Computed values

| formula | symmetry | system | functional | remark | result |
|---|---|---|---|---|---|
| As2CaPd2 | No. 139 | r2SCAN-relaxed structure | DFT-PBEsol | - | average Fermi velocity 6.93 ×10⁵ m/s |
| rutile TiO2 with 2 Al_Ti and 1 V_O per 16-f.u. cell | - | most stable configuration found, (001)-oriented film, +1% in-plane biaxial strain, Cm symmetry, axes of the ideal rutile cell, a ≤ b, monodomain, fixed strain, 0 K | DFT-PBEsol | the same calculation in r2SCAN+rVV10 missed its lab check; the rutile cell can't hold a distortion that may lower it; functionals disagree over twofold along one direction; functionals disagree on whether it's polar; the cell is polar, so this may be a frozen ferroelectric's response; undoped rutile TiO2 comes out much too soft | smallest principal component of the static permittivity tensor 79.3; middle eigenvalue of the static dielectric tensor 154; maximum static dielectric eigenvalue ε_max 238 |
| wurtzite-type GaN with beryllium substituted on 12.5% and tin on 12.5% of the cation sites | - | cell and ions relaxed to zero stress, single Ga36Be6Sn6N48 SQS cell | r2SCAN+rVV10 | this method missed its lab check | high-frequency dielectric constant perpendicular to the c axis 5.67; ε∞ (E ∥ c) 5.90 |
| amorphous SiO2 with 4.1 OH/nm² | - | MoCl5 adsorbed on a full inhibitor layer of butanoic acid (bound by nPrCOOH + OH* → C4H7O2* + H2O; 3.4 per nm²), less one molecule per cell,, A = 1.45 nm² per cell | transition-state theory on rev-vdW-DF2//r2SCAN+rVV10 | not checked against measurements; one patch of a glass that a learned potential made; the slab has a lower form; with estimated vibrations | Arrhenius activation energy Ea,des for desorption of the intact molecule, T = 400 °C 0.97 eV; log10 of the first-order rate constant for molecular desorption in s⁻¹ at 250 °C 8.4; log10 of the first-order rate constant for molecular desorption in s⁻¹ at 400 °C 10.5; log10 of the first-order rate constant for molecular desorption in s⁻¹ at 550 °C 11.8 |
| dimolybdenum nitride (Mo2N) | No. 141 | migration of the Ag interstitial | DFT-r2SCAN | - | net Bader charge of the Ag atom in the transition state -0.23 e; μ(Ag) at the transition state 0.0 μ_B; V_rel (saddle point) 24.5 Å^3; closest Ag-Mo contact in the saddle-point configuration 2.35 Å; closest Ag-N contact in the saddle-point configuration 2.46 Å |
| amorphous ternary oxide containing gallium and zinc in a mole ratio of 1 to 5 | - | Zn atom (bonded to 4 O; to 5 O without the defect; 2.70 Å from the defect) at an O vacancy holding one H (charge -1; as H on metal; the missing O was bonded to 4 Zn; nearest metals Zn at 1.7 Å, Zn at 2.1 Å, Zn at 2.2 Å, Zn at 2.7 Å and Ga at 3.1 Å) | DFT-r2SCAN | not checked against measurements; a learned potential made the glass; it may ionize in a larger cell; metals trap two of the electrons, and in HSE06 such forms are almost never as stable as charge +1; without the cell's charged background, about 0.2 eV higher per unit of positive charge; with the core hole its sign may differ | Zn 1s binding energy shift without final-state effects, relative to the Zn average in the defect-free film 0.30 eV; initial-state Zn 1s core-level shift (CLS) from the same atom's binding energy in the pristine structure -0.08 eV |
| cubic BAs | F-43m | interstitial N, charge +1 | DFT-PBEsol | from a small supercell, whose images affect the defect strongly; rough, as an atom is too loosely held to be harmonic; rough, as its distortion may be an artifact of one k-point | on-site spring constant k_min of nitrogen in the most compliant direction 2.3 eV/Å²; on-site force constant of N along the intermediate principal axis 22.6 eV/Å²; maximum principal value of the onsite force-constant tensor Φii of the nitrogen atom 45.3 eV/Å² |
| *NH3 → *NH2 + *H on CH2CHCHCH2*-precovered Ru(0001), 2.0 CH2CHCHCH2* nm⁻² | - | in-plane cell area 1.02 nm² | r2SCAN+rVV10//rev-vdW-DF2 | the same calculation in rev-vdW-DF2 missed its lab check on clean surfaces' barriers; any barrier to entering the layer is left out | transition-state energy referenced to the vapor-phase reactant 0.22 eV |
| amorphous In-Ga-Zn oxide (In:Ga:Zn = 5:1:3) | - | O atom (bonded to 2 In and 2 Zn; 2.82 Å from the defect) at an O vacancy holding one H (charge +1; as H on metal; the missing O was bonded to 3 In and 1 Ga; nearest metals Ga at 1.8 Å, In at 2.2 Å, In at 2.3 Å, In at 2.3 Å and In at 3.4 Å) | DFT-r2SCAN | not checked against measurements; a learned potential made the glass; without the cell's charged background, about 0.2 eV higher per unit of positive charge; with the core hole its sign may differ | O 1s binding energy shift without final-state effects, relative to the O average in the defect-free film 0.18 eV; initial-state O 1s core-level shift (CLS) from the same atom's binding energy in the pristine structure 0.17 eV |
| single Cr atom on free-standing monolayer 1H-WS2 with a single W vacancy | - | adatom at its binding site | r2SCAN+rVV10 | this method missed its lab check | magnitude of z relative to the sheet midplane 0.00 Å |
| Hf0.5Zr0.5O2 in the polar orthorhombic Pca2_1 structure with Gd replacing 6.25% and Sc replacing 6.25% of the cations, charge-balanced by vacancies on 3.12% of the O sites | - | cell and ions relaxed to zero stress, single Hf14Zr14Gd2Sc2O62 SQS cell | DFT-HSE06 | not checked against measurements; the polar phase is strongly distorted | unit-cell parameter a 5.230 Å; lattice constant b 5.078 Å; unit-cell edge c 5.116 Å |
| gaseous TiCl(OEt) | - | name: chloro(ethoxo)titanium | binary-encounter-Bethe (BEB) theory on Hartree-Fock orbitals with an ωB97M-V threshold | not checked against measurements; Hartree-Fock's electronic state may differ from DFT's | peak total electron-impact ionisation cross-section 13.5 Å²; electron energy E_max at peak ionization cross section 78 eV |
| elemental silicon-I | - | nearest-neighbor Al_Si–C_i pair, charge 0, spin 1/2, about C2v symmetry, nucleus: Si with 4 Si at 2.36 to 2.37 Å, 4.95 Å from the atom with the most spin, mean of 4 alike | DFT-HSE06 | the isotropic part lacks core polarization | ²⁹Si principal hyperfine coupling constant (smallest in magnitude) -4.17 MHz; ²⁹Si A-tensor principal component of second-largest magnitude -4.35 MHz; largest-magnitude principal value of the ²⁹Si hyperfine tensor -4.88 MHz |
| manganese–xenon neutral-atom pair in isolation | - | lowest-lying state found, measured from the free-atom dissociation limit | scalar-relativistic CCSD(T) | not checked against measurements | pair potential V(r) at r = 1.6 Å 17.99 eV; pair potential V(r) at r = 1.8 Å 9.177 eV; pair potential V(r) at r = 2 Å 4.924 eV; pair potential V(r) at r = 2.2 Å 2.805 eV; pair potential V(r) at r = 2.4 Å 1.688 eV; pair potential V(r) at r = 2.6 Å 1.052 eV |
| clean C54-TiSi2(001) | - | reaction MoO2Cl2 → MoO2Cl* + Cl* at a full inhibitor layer of trimethoxy(propyl)silane (bound by Si(nPr)(OMe)3 → SiC5H13O2* + CH3O*; 1.3 per nm²), less one molecule per cell,, in-plane cell area 1.57 nm², pressure of the gas 10 Pa | transition-state theory on r2SCAN+rVV10 | not checked against measurements; an upper limit; other bonds change too; the inhibitors move aside, over an unknown barrier; the slab has a lower form; with estimated vibrations | common logarithm of the net per-site reaction rate in s⁻¹ at 250 °C, competition from other reactions ignored 4.2; common logarithm of the net per-site reaction rate in s⁻¹ at 400 °C, competition from other reactions ignored 4.2; common logarithm of the net per-site reaction rate in s⁻¹ at 550 °C, competition from other reactions ignored 4.1 |
| a regular O atom near the interface of amorphous Al2O3 on β-Ga2O3(-201) | - | 3.1 Å into the amorphous Al2O3 from interface 1, total charge +1, reaction: O-H → H on another O, sought towards the channel's middle | HSE06 + transition-state theory with a kT/h prefactor | one path at one site in one model; not checked against measurements | log10 of the ZPE-corrected reverse rate constant in s⁻¹ at 125 °C 10.5; log10 of the ZPE-corrected reverse rate constant in s⁻¹ at 400 °C 11.7 |
| single O2 molecule in an interstitial position in amorphous 2:1 In-Ga oxide | - | at a site beside a void where it rests at charge 0 as a triplet O2 molecule, with O bonded to Ga at 2.33 Å, and O bonded to In at 2.41 Å | HSE06 (relaxed in HSE06) | a learned potential made the glass; not checked against measurements, and a related check on crystals missed; one site in one model | trap depth Ec − Et (0/1−) 1.26 eV |
| amorphous In-Ga-Zn oxide (In:Ga:Zn = 2:1:2) | - | O atom (bonded to 2 In and 2 Zn; 3.47 Å from the defect) at an O vacancy (charge 0; the missing O was bonded to 2 In and 2 Zn; nearest metals Zn at 1.8 Å, In at 1.9 Å, Zn at 2.2 Å, In at 2.5 Å and In at 2.9 Å) | HSE06 on r2SCAN geometries | such values missed their lab check; a learned potential made the glass; it may ionize in a larger cell; the sign means little, as η is near 1 | ¹⁷O quadrupole coupling C_Q (eQV_zz/h) 3.02 MHz |
| single Mo adatom on a WSe2 monolayer | - | - | r2SCAN+rVV10 | this method missed its lab check on barriers | lowest hopping diffusion barrier 0.066 eV |
| the gas-phase dissociation InF2Br⁺ → InFBr + F⁺ | - | - | ωB97M-V//ωB97X-D3(BJ) | not checked against measurements | ΔE of dissociation at 0 K 10.89 eV |
| amorphous ternary oxide containing indium and gallium in a mole ratio of 3 to 1 | - | Ga atom (bonded to 5 O; 3.97 Å from the defect) at an O vacancy (charge +2; the missing O was bonded to 1 In and 2 Ga; nearest metals Ga at 2.0 Å, Ga at 2.1 Å, In at 2.2 Å, Ga at 3.2 Å and In at 3.2 Å) | DFT-r2SCAN | not checked against measurements; a learned potential made the glass; without the cell's charged background, about 0.2 eV higher per unit of positive charge; with the core hole its sign may differ | Ga 1s binding energy shift without final-state effects, relative to the Ga average in the defect-free film -0.01 eV; initial-state Ga 1s core-level shift (CLS) from the same atom's binding energy in the pristine structure 0.20 eV |
| the reaction CH3OH* → CH2OH* + H* on Al-terminated θ-CuAl2(001) | - | - | harmonic transition-state theory on optB88-vdW//rev-vdW-DF2 | the same calculation in rev-vdW-DF2 missed its lab check on barriers | log₁₀ of the forward rate constant kf (s⁻¹) at 200 °C -3.5; log₁₀ of the forward rate constant kf (s⁻¹) at 300 °C -0.8; log₁₀ of the forward rate constant kf (s⁻¹) at 400 °C 1.1; log10(k_rev/s⁻¹) at 300 °C, per site at unit coverages 0.5; log10 of the fraction of gas-phase collisions with the surface that lead to reaction at 300 °C -10.3 |
| gas-phase electron-impact dissociative ionization e + ZrCl4(NH3) → ZrCl3(NH3)⁺ + Cl + 2e | - | - | r2SCAN-D4//ωB97X-D3(BJ) | not checked against measurements | reaction threshold energy from thermochemistry at 0 K 10.98 eV |
| low-density amorphous structure of InGaZnO4 at 5.24 grams per cubic centimetre | - | Ga atom (bonded to 5 O; 3.88 Å from the defect) at an O vacancy holding one H (charge -1; as H on metal; the missing O was bonded to 1 In, 1 Ga and 1 Zn; nearest metals Zn at 1.6 Å, Ga at 2.1 Å, In at 2.7 Å, In at 3.6 Å and In at 3.7 Å) | DFT-r2SCAN | such values missed their lab check; a learned potential made the glass; metals trap two of the electrons, and in HSE06 such forms are almost never as stable as charge +1; includes a lasting rearrangement of the glass | ⁷¹Ga C_Q -9.0 MHz; EFG asymmetry parameter η 0.50 |
| Th at the Σ5 (001) twist grain boundary in fcc Ir | - | substituting on the most open Ir site, one solute atom per 0.74 nm² | DFT-r2SCAN | this method missed its lab check | energy change on moving the solute from a substitutional site in bulk Ir to the segregation site -2.19 eV |
| SrTiO3 perovskite | - | (111) epitaxial film at a biaxial misfit strain of -1%, P1 phase | DFT-PBEsol | not checked against measurements; its symmetry isn't settled | E(strained) − E(stress-free) 10.9 meV per formula unit; mean of the two in-plane principal stresses (tension taken as positive) -3.3 GPa |
| B3 aluminium arsenide | - | nearest-neighbor C_As–H_i pair, lowest-energy configuration for each charge state | DFT-r2SCAN | not checked against measurements | lowest principal value of the force dipole tensor at defect charge q = 0 (positive when it dilates the crystal) -8.9 eV; intermediate principal elastic dipole component, charge 0 (sign convention: positive = expansive) -8.9 eV; largest eigenvalue of the defect force-dipole tensor at charge 0 (positive when the defect expands the lattice) -1.7 eV |
| gas-phase dissociative electron attachment e⁻ + MoO2Cl(OEt) → MoOCl(OEt) + O⁻ | - | - | CCSD(T)//ωB97X-D3(BJ) | not checked against measurements; some of this molecule's thresholds have a large triples correction | reaction threshold energy from thermochemistry at 0 K 5.04 eV |
| amorphous HfO2 film on amorphous InGaZn4O7 | - | model's 2 O atoms bonded to two Zn and one Hf in the amorphous InGaZn4O7 in a stack | PBEsol on HSE06 geometries | atoms' shifts narrowly missed their lab check; one small model of the interface | avg. initial-state O 1s CLS vs. mean BE in the a-InGaZn4O7 interior -0.68 eV; initial-state O 1s XPS shift (minimum, referenced to the average peak position inside the amorphous InGaZn4O7 film) -0.89 eV; highest initial-state contribution to the oxygen 1s binding-energy shift relative to the mean line inside the a-InGaZn4O7 -0.47 eV |
| wolfram (W) | No. 229 | molybdenum on a tungsten site at a coherent twin boundary (CTB) on (112) | RPBE on r2SCAN geometries | not checked against measurements | segregation energy at the site closest to the fault plane (negative = bound) -0.005 eV; E_seg at the most stable site near the fault, negative for binding -0.042 eV |
| gas-phase dissociation InMe2(O2CH) → InMe(O2CH) + CH3 | - | - | r2SCAN-D4//ωB97X-D3(BJ) | not checked against measurements | bond dissociation energy at 0 K 2.49 eV |
| the reaction MoO2F2(g) + 1/4 (CH3)3CNH2(g) → Mo(s) + CO2(g) + 1/4 NH3(g) + 2 HF(g) | - | - | optB88-vdW//rev-vdW-DF2 | this method missed its lab check, putting depositions too far uphill | ZPE-uncorrected reaction energy (electronic energies only) 2.00 eV; Gibbs free energy of reaction at 200 °C and 1 bar partial pressure of each gas 0.74 eV; Gibbs free energy of reaction at 300 °C and 1 bar partial pressure of each gas 0.48 eV; Gibbs free energy of reaction at 400 °C and 1 bar partial pressure of each gas 0.23 eV |